{"compound": "(101)-oriented Rh₄Sc₄Y₅ surface", "space_group": "I4/m", "system": "11.8 Å thick layer", "method": "r2SCAN+rVV10+SOC", "remark": "doubtful: it includes the strain energy of another functional's geometry", "surface energy [J/m2]": 1.32}
{"compound": "(100)-oriented PdV₂ surface", "space_group": "P4/nmm", "system": "4.4 Å thick layer", "method": "PBEsol", "surface energy [J/m2]": 2.49}
{"compound": "(101̄0)-oriented CuGaMn surface", "space_group": "P6̄2m", "system": "20.1 Å thick layer", "method": "mBEEF", "remark": "doubtful: it includes the strain energy of another functional's geometry", "surface energy [J/m2]": 1.26}
{"compound": "InAlSe2", "space_group": "C2/c", "system": "(100) surface, 12.0 Å film", "method": "LDA", "remark": "doubtful: it includes the strain energy of another functional's geometry", "surface energy [J/m2]": 0.17}
{"compound": "(100)-oriented strontium lanthanum gallate surface", "space_group": "I4mm", "system": "5.8 Å thick layer", "method": "SevenNet-l3i5 (machine-learned potential)", "surface energy [J/m2]": 1.04}
{"compound": "Mn4ZnGaC2", "space_group": "P-6m2", "system": "(11-20) surface, 7.1 Å film", "method": "BEEF-vdW", "remark": "doubtful: it includes the strain energy of another functional's geometry", "surface energy [J/m2]": 1.99}
{"compound": "(100)-oriented AlCoNb surface", "space_group": "Pnma", "system": "12.1 Å thick layer", "method": "PBEsol", "surface energy [J/m2]": 2.57}
{"compound": "(001)-oriented Ga₂Mg₃Pd₃ surface", "space_group": "Cmcm", "system": "6.5 Å thick layer", "method": "MACE-MPA-0 (machine-learned potential)", "surface energy [J/m2]": 0.92}